Crystal; Symmetry; System; Functional; Remark; Maximum zone-center phonon frequency (no LO-TO splitting) [cm⁻¹]
ScAlN2; P3m1; at 9 GPa; DFT-PBE; without LO-TO splitting; 690